Calculated properties

With MACE-MPA-0 (machine-learned potential), we obtain for the barium titanium lead oxide Ba2TiPbO6 (P4mm) a volume per atom of 15 Å3/atom.